Simulation summary

Task: estimate the r²SCAN+rVV10 result for a C atom (in CO; bonded to O, and to 3 Ru of the surface) of reacted tricarbonyl(1,3-cyclohexadiene)ruthenium (split into C8H8O2Ru (on Ru) and CO (on Ru)) on bare Ru(0001) surface (adsorbate coverage of 0.99 per nm²) (remark: other products may be lower).
Answer: bond length C-O 1.19 Å, shortest bond length C-Ru (to the surface) 2.04 Å, longest bond length C-Ru (to the surface) 2.22 Å and height above the adsorbate-free surface's top heavy atom 1.5 Å

Q: What does PBEsol at r²SCAN's lattice give for C on O's site next to Mg on Si's site in α-quartz SiO2 [P3221] (charge +1, C1 symmetry)?
A: The bond length C-O (the shortest at the defect, 72-site cell, one k-point) is 1.348 Å.